Simulation summary

Compound & System & Functional & Result \\
\hline
transition state 2 for aqueous-phase rupture of the Si–N bond by H₂O with H3PO4 assistance in a SiF3-NHSiF3 cluster representing silicon nitride & 3 further explicit waters, etchant at 1 mol/L, associative path; at this point: Si-O forms and H transfer & B3LYP-D4/C-PCM & Si-N distance (bond to the leaving group) 1.753 Å; magnitude of the imaginary frequency 51 cm-1; Si-O distance (forming bond) 2.690 Å; angle between the forming bond and the bond to the leaving group 81 degrees \\
third transition state in the aqueous cleavage of the Si-N bond of Si(SiH3)2(NH2)-NHSiH3 (a cluster model of silicon-rich nitride) by water (helped by H3PO4) & 3 further explicit waters, etchant at 1 mol/L, associative path; at this point: Si-O forms & B3LYP-D4/C-PCM & Si-N distance (bond to the leaving group) 2.009 Å; magnitude of the imaginary frequency 75 cm-1; Si-O distance (forming bond) 2.490 Å; angle between the forming bond and the bond to the leaving group 85 degrees \\
first intermediate in the aqueous cleavage of the Si-N bond of SiCl(OH)2-NHSiH3 (a cluster model of nitride with leftover Cl) by F⁻ with NH4⁺ & 3 further explicit waters, etchant at 1 mol/L, its parts already together, associative path; at this point: adduct & B3LYP-D4/C-PCM & Si-N distance (bond to the leaving group) 1.734 Å; Si-F distance (new bond) 1.704 Å; angle between the new bond and the bond to the leaving group 94 degrees \\
fifth transition state in the aqueous cleavage of the Si-N bond of SiF3-N(SiH3)2 (a cluster model of silicon nitride) by H2O2 (keeping its O-O bond) & 3 further explicit waters, etchant at 1 mol/L, associative path; at this point: 3 H transfers & B3LYP-D4/C-PCM & Si-N distance (bond to the leaving group) 2.004 Å; magnitude of the imaginary frequency 616 cm-1 \\
IM3 in the aqueous-phase reaction of H2PO4⁻ with the Si-N bond of Si(NH2)F2-NHSiH3 (Si₃N₄ cluster model) & 3 further explicit waters, etchant at 1 mol/L, associative path; at this point: adduct & B3LYP-D4/C-PCM & Si-N distance (bond to the leaving group) 1.939 Å \\
first saddle point on the pathway for aqueous-phase Si–N cleavage by H3PO4 in a Si(NH2)3–NH2 cluster representing silicon nitride & no further explicit waters, etchant at 1 mol/L, associative path; at this point: Si-O forms and H transfer & B3LYP-D4/C-PCM & Si-N distance (bond to the leaving group) 1.890 Å; magnitude of the imaginary frequency 72 cm-1; Si-O distance (forming bond) 2.622 Å; angle between the forming bond and the bond to the leaving group 169 degrees \\
fourth intermediate in the aqueous cleavage of the Si-N bond of Si(NH2)2F-N(SiH3)2 (a cluster model of silicon nitride) by HO2⁻ (keeping its O-O bond) & 3 further explicit waters, etchant at 1 mol/L, associative path; at this point: adduct & B3LYP-D4/C-PCM & Si-N distance (bond to the leaving group) 1.843 Å \\
intermediate of the gas-phase reaction Mo(N(CH3)2)4 + cyclo[NHSiH2NHSiH2] → Mo(NHSiH2NHSiH2N(CH3)2)(N(CH3)2)3 & singlet, with both the old and the new bonds; second reactant: a molecular model of a silazane ring of two Si; surface modeled: silicon nitride & ωB97X-D3(BJ) & Si-N distance (bond that the reaction forms) 1.85 Å; Si-N Mayer bond order (bond that the reaction forms) 0.76 \\
second intermediate formed during Si–N scission of the Si3N4 model cluster Si(NH2)2(OH)-NHSiH3 by HF2⁻ in water & 6 further explicit waters, etchant at 1 mol/L, associative path; at this point: adduct & B3LYP-D4/C-PCM & Si-N distance (bond to the leaving group) 1.871 Å; Si-F distance (new bond) 1.714 Å; angle between the new bond and the bond to the leaving group 88 degrees \\
third transition state in the aqueous cleavage of the Si-N bond of SiCl(OH)2-NHSiH3 (a cluster model of nitride with leftover Cl) by H2PO4⁻ & 3 further explicit waters, etchant at 1 mol/L, associative path; at this point: Si-N breaks & B3LYP-D4/C-PCM & Si-N distance (bond to the leaving group) 2.587 Å; magnitude of the imaginary frequency 151 cm-1 \\
IM2 (aqueous Si–N cleavage by H2F3⁻, Si(CH3)(NH2)2-NHSiH3 cluster model of SiCN) & 3 further explicit waters, etchant at 1 mol/L, associative path; at this point: adduct & B3LYP-D4/C-PCM & Si-N distance (bond to the leaving group) 1.737 Å; Si-F distance (new bond) 1.731 Å; angle between the new bond and the bond to the leaving group 90 degrees \\
first transition state in water for Si-N bond scission in the SiN cluster model Si(OH)2F-NHSiH3 by H3PO4 in combination with H3O⁺ & 3 further explicit waters, etchant at 1 mol/L, its parts already together, associative path; at this point: Si-O forms & B3LYP-D4/C-PCM & Si-N distance (bond to the leaving group) 1.820 Å; magnitude of the imaginary frequency 32 cm-1; Si-O distance (forming bond) 2.416 Å; angle between the forming bond and the bond to the leaving group 76 degrees \\